[HSE06 on r2SCAN geometries] amorphous InGaO_x (In/Ga = 3/1), In atom (with a share of the trapped electrons; neighbours O at 2.07, 2.22 and 2.33 Å; nearest metal In at 3.06 Å; 4.11 Å from the defect) at interstitial H (charge -1; as a hydroxyl; nearest metals In at 2.3 Å, In at 2.4 Å, In at 2.7 Å, In at 2.9 Å and In at 2.9 Å) (remark: such values missed their lab check, which had only other elements; a learned potential made the glass; metals trap two of the electrons, and in HSE06 such forms are almost never as stable as charge +1): ¹¹⁵In C_Q = -376 MHz, quadrupolar asymmetry parameter ηQ = 0.47
[r2SCAN+rVV10 on rescaled r2SCAN geometries] Mo3Si (space group Pm-3n), N at a vacancy trap on the Si sublattice, N coordinated by 4 Mo, one Mo_Si antisite, vacancy formation included, N from NH3 releasing H2, removed Si referenced to elemental Si (remark: not checked against measurements): solution energy without ZPE correction = 4.95 eV, solution energy including r2SCAN zero-point energy = 4.52 eV
[RPBE ΔSCF on r2SCAN+rVV10 geometries] clean (0001) surface of cobalt, C atom (bonded to N and 2 C, and to Co of the surface) of intact adsorbed benzotriazole, θ = 1.19 nm⁻² (remark: not checked against measurements): core-level C 1s binding-energy shift (relative to C bonded to N and 2 C in gaseous benzotriazole, 1.38, 1.40 and 1.41 Å from its heavy neighbours, after adding the adsorbate-free surface's work function) = -0.88 eV
[r2SCAN+rVV10] clean (110) surface of molybdenum, band of the symmetric C-H stretch of CH3 bonded to Si (one mode per cell) at the reacting site before the step Cl* + SiMe3* → SiMe3Cl (earlier: SiMe3Cl dissociates at its bond to Cl), 1.1 nm² supercell: average length of the bonds undergoing the stretching vibration = 1.095 Å, axial component of the bond's Cartesian interatomic force constant = 29.8 eV/Å²
[G0W0@ωB97X-D3(BJ)//ωB97X-D3(BJ)] gaseous Mn(CO)5, name: pentacarbonylmanganese (remark: not checked against measurements): vertical ionization energy from occupied level 7 (counted from the HOMO, degenerate levels as one) = 14.7 eV, vertical ionization energy from occupied level 8 (counted from the HOMO, degenerate levels as one) = 14.9 eV, vertical ionization energy from occupied level 9 (counted from the HOMO, degenerate levels as one) = 15.8 eV, vertical ionization energy from occupied level 10 (counted from the HOMO, degenerate levels as one) = 16.3 eV, vertical ionization energy from occupied level 11 (counted from the HOMO, degenerate levels as one) = 16.6 eV, vertical ionization energy from occupied level 12 (counted from the HOMO, degenerate levels as one) = 17.1 eV
[PBEsol on r2SCAN geometries] Cl-terminated Si(100)-(2×1) (one Cl per dimer atom), one impact of a neutral 25 eV Kr atom, normal incidence, aimed 0.1 Å from the highest Si atom, on a line passing 0.75 Å from an Cl 1.9 Å above the top and 0.10 Å from an Si at the top, slab at 0 K, at the moment of greatest force on the projectile (remark: not checked against measurements; one trajectory, not a mean): potential energy change ΔE_pot from the resting slab and far-off projectile = 7.20 eV
[HSE06 ΔSCF on r2SCAN+rVV10 geometries] surface-hydroxylated m-HfO2(-111) (2.3 OH_t and 2.3 OH_br per nm²), N atom (bonded to 2 C and Sn; N-C 1.44 to 1.45 Å, N-Sn 2.07 Å) of intact adsorbed Sn(NMe2)4, θ = 0.76 nm⁻² (remark: its lab check passed, but had no case like this; at best metastable, as a reacted form is lower): binding energy Eb of the nitrogen 1s level with respect to the vacuum level of the surface without adsorbates (calibrated to one measured line) = 402.88 eV
[HISS] Ga vacancy near the Al2O3/Ga-terminated GaAs(001) interface, 0.1 Å into the GaAs from interface 1, the upper cation-terminated (001) face of GaAs against Al2O3, at a site bonded to 2 As + 3 O, Fermi level at the VBM of GaAs, against α-Ga (remark: one site in one model; includes a wider rearrangement of the stack; a hybrid's energy for a metal is a doubtful reference; not checked against measurements): E_form(q = -1) = 3.44 eV
[PBEsol] OH-terminated α-cristobalite SiO2(101) with 4.9 single Si-OH groups per nm², band of the umbrella of CH3 bonded to N (6 modes per cell) at the reacting site after the step O-H* + Mo(NMe2)4 → O-Mo(NMe2)3* + HNMe2, 1.6 nm² supercell (remark: not checked against measurements; the product may have lower forms; rough, from few k-points): in-plane IR intensity per cell (x + y) = 23 km/mol
[r2SCAN] amorphous InZnO_x (In/Zn = 1/2), O atom (bonded to 2 In and 2 Zn; 3.05 Å from the defect) at interstitial H (charge -1; as a hydroxyl; nearest metals Zn at 2.4 Å, Zn at 2.5 Å, In at 2.9 Å, Zn at 3.0 Å and In at 3.1 Å) (remark: not checked against measurements; a learned potential made the glass; it may ionize in a larger cell; metals trap two of the electrons, and in HSE06 such forms are almost never as stable as charge +1; includes a lasting rearrangement of the glass; without the cell's charged background, about 0.2 eV higher per unit of positive charge; with the core hole its sign may differ): initial-state O 1s core-level binding energy shift relative to the O average in the defect-free film = 0.07 eV, defect-induced initial-state shift in the O 1s binding energy of the same atom = -0.38 eV
[r2SCAN] Ir (space group Fm-3m), cleavage through a sheet of Bi on Ir sites in the (111) plane, 3.91 Bi per nm² or 1 per 4 primitive cells of the plane, neutral cell, cut between atomic planes 2.22 Å apart, with Bi in the crystal before cleaving: net Bader charge of bismuth = 1.05 e, nearest Bi–Ir separation = 2.718 Å, length increase ΔL perpendicular to the sheet = 0.20 Å
[ωB97X-D3(BJ)] the gas-phase reaction Mo(cyclo[CH2CHCHCHCHCHCH])(CO)2 + Si(OH)2(OSiH3)2 → MoH(cyclo[CH2CHCHCHCHCHCH])(OSi(OH)(OSiH3)2)(CO)2, second reactant: a molecular model of a geminal silanol; surface modeled: silica: vibrational zero-point component of Δ‡H on the singlet PES referenced to the separated reactants = -5.9 kJ mol⁻¹